Compound  Symmetry  Case  Method  Remark  Density of states within about 0.4 eV of the Fermi energy [states/eV per atom]
tetragonal CsO6Os2  #141  -  r²SCAN  -  0.578
trigonal CGe3Si2  #156  -  LAK  -  0.082
Al2PAs  R-3m  neutral P-on-Al antisite, 52-atom cell  PBE+D3(BJ)  -  0.314
Ru2Co3Si5  P4/mmm  -  GGA-PBEsol  -  0.529
hexagonal Al2CuIr  #186  -  GGA-PBE  -  0.409
NbWSe3Te  P3m1  neutral W vacancy, 24-atom cell  rev-vdW-DF2  doubtful  0.829
trigonal Al10MoTi  #149  neutral Al vacancy (V_Al) (site 3 of 5), 36-atom cell  GGA-PBE  doubtful  0.591
trigonal CMoNbSi  #156  B-on-C substitution (B_C), 25% B  GGA-PBEsol  doubtful: the average over energy may be far from the value at the Fermi level itself, and can even change the other way  0.610
orthorhombic TaW2  #69  Nb-on-W substitution (Nb_W), under -1.2% of biaxial strain in the (001) plane ({110} on the underlying cubic axes), 12.5% Nb  PBE+rVV10L  -  0.597
monoclinic Ge4NiPd2Pt  #6  -  GGA-PBE  -  0.292
orthorhombic AuRu15  #42  -  LDA  -  0.877
ZrNb3C4  R-3m  -  rev-vdW-DF2  -  0.337